First-principles data

When an In atom (neighbours O at 2.16, 2.18, 2.20, 2.20, 2.22 and 2.30 Å; nearest metal In at 3.18 Å; 5.02 Å from the defect) at an O vacancy holding one H (charge 0; as H on metal; the missing O was bonded to 3 In and 1 Ga; nearest metals Zn at 1.7 Å, Ga at 1.8 Å, In at 2.5 Å, Zn at 2.9 Å and Zn at 3.5 Å) in amorphous In-Ga-Zn oxide (In:Ga:Zn = 3:1:2) is calculated with LAK on r2SCAN geometries (remark: not checked against measurements; a learned potential made the glass; the isotropic part lacks core polarization; this form is never the stable one in HSE06), the isotropic hyperfine constant A_iso of ¹¹⁵In is 150 MHz, the smallest-magnitude eigenvalue of the In-115 hyperfine matrix is 145 MHz, the ¹¹⁵In A-tensor principal value (middle by absolute value) is 145 MHz and the strongest principal hyperfine coupling to the indium-115 nucleus is 159 MHz.
When Si on an outer site of N in free-standing monolayer MoSi2N4 is calculated with HSE06 (remark: a carrier spreads over the cell; such sites, shapes and spins missed their lab check), the overall spin moment when the charge is 0 is 1 μB.
When a N interstitial in palladium (Pd) (Fm-3m) (energetically most favorable site, gaseous N2 as the N reservoir) is calculated with r2SCAN+rVV10 on rescaled r2SCAN geometries (remark: the same calculation in r2SCAN missed its lab check on heats of solution; run without spin, though r2SCAN would give the crystal moments), the solution energy E_sol excluding zero-point energy is 1.19 eV and the ZPE-corrected solution energy (ZPE from r2SCAN) is 1.20 eV.
When Hf-site Y at the (011) head-to-tail 90° domain boundary in ferroelectric Pca21 Hf0.5Zr0.5O2 (a twin that exchanges b and c, by the operation (a,c,b), cations ordered in planes that alternate along a, charge -1, defect at (0, 0, 0) of the non-polar parent's cell, one defect per 75 Å² of wall, wall moving with oxygen staying in its cation tetrahedron) is calculated with r2SCAN+rVV10 (remark: not checked against measurements), the energy barrier for moving the defect-free domain wall over the same wall area is 0.067 eV.
We ran r2SCAN on an O atom (bonded to 3 In; 3.47 Å from the defect) at interstitial H (charge +1; as a hydroxyl; nearest metals In at 2.6 Å, In at 2.7 Å, In at 2.8 Å, Ga at 2.9 Å and In at 3.5 Å) in amorphous In-Ga-O with In:Ga = 3:1 (remark: not checked against measurements; a learned potential made the glass; without the cell's charged background, about 0.2 eV higher per unit of positive charge; with the core hole its sign may differ) and found that its initial-state ΔBE(O 1s) vs. the O mean in the defect-free film is -0.22 eV and its defect-induced initial-state shift in the O 1s binding energy of the same atom is 0.06 eV.
When an O atom (bonded to 1 In and 2 Zn; to 1 In and 3 Zn without the defect; 3.14 Å from the defect) at an O vacancy holding one H (charge +1; as H on metal; the missing O was bonded to 2 In and 2 Zn; nearest metals Zn at 1.8 Å, In at 2.1 Å, In at 2.3 Å, Zn at 2.5 Å and In at 3.1 Å) in a-In–Ga–Zn–O with cation ratio In:Ga:Zn = 1:1:2 is calculated with r2SCAN (remark: not checked against measurements; a learned potential made the glass; without the cell's charged background, about 0.2 eV higher per unit of positive charge; with the core hole its sign may differ), the initial-state ΔBE(O 1s) vs. the O mean in the defect-free film is -0.07 eV and the defect-induced initial-state shift in the O 1s binding energy of the same atom is -0.41 eV.
We ran ωB97M-V//ωB97X-D3(BJ) on the gas-phase electron-impact dissociative ionization e + TiClBr → TiCl⁺ + Br + 2e (remark: not checked against measurements) and found that its thermodynamic threshold (T = 0 K) is 11.20 eV.
We ran RPBE-D3//r2SCAN+rVV10 on Ti(NMe2)4 adsorbed on a free monolayer of MoS2 (molecularly adsorbed at 0.72 per nm²) (remark: not checked against measurements) and found that its binding energy to the surface (negative if bound) is -0.78 eV.
We ran r2SCAN+rVV10 on a free-standing (100) film of 8 cation layers cut from tetragonal (P42/nmc) ZrO2 (indexed on a 3.6 × 3.6 × 5.2 Å cell, with 1 × (O replaced by 2 F) on each face per 37 Å² cell) (remark: not checked against measurements; it may have no barrier to the lower form; only metastable) and found that its tensile (+) or compressive (−) surface stress along the cell's 5.20 Å axis is -0.89 N/m, its transverse surface stress (90° to the 5.20 Å cell axis, tensile > 0) is 2.11 N/m and its abs. shear surface stress (along the 5.20 Å cell axis) is 0.70 N/m.
We ran B3LYP-D4/C-PCM on the second transition state in the aqueous cleavage of the Ge-Si bond of Ge(OSiH3)2(SiH3)-SiH3 (a cluster model of SiGe under its native oxide) by HF (3 further explicit waters, etchant at 1 mol/L, associative path; at this point: Ge-Si breaks and H transfer) and found that its Ge–Si_LG distance (LG: leaving group) is 3.271 Å and its absolute value of the imaginary frequency is 63 1/cm.
We ran rev-vdW-DF2 on AlH2I* → AlHI* + H* on the Al-terminated Al3Ta(110) surface (remark: this method puts whole depositions too far uphill) and found that its reaction energy at infinite separation of the adsorbed species is 0.71 eV.
We ran ωB97M-V/SMD//B3LYP-D4 on the aqueous cleavage of the Al-N bond of Al(OH)2(H2O)-NHAl(OH)2(H2O) (a cluster model of AlN) by acid hydrolysis with H3O⁺ (3 further explicit waters, etchant at 1 mol/L, hydrolysis) (remark: this method missed its lab check; the metal has fewer neighbors than in many solids, so may react far more easily than its film; the metal may hold too few waters; ωB97M-V's barriers on metals are below measured ones; forms with a further bridge, which can be much lower, were left out) and found that its gas-phase electronic contribution to the activation free energy at 25 °C is 49.5 kJ mol⁻¹, its ΔΔG‡_solv (continuum model, 25 °C) is 29.6 kJ mol⁻¹, its ΔZPVE term in ΔG‡ (25 °C) is -14.6 kJ mol⁻¹, its thermal enthalpy contribution to ΔG‡ at 25 °C is 0.8 kJ mol⁻¹ and its entropic contribution (−TΔS‡) to the Gibbs free energy of activation at 25 °C is -3.4 kJ mol⁻¹.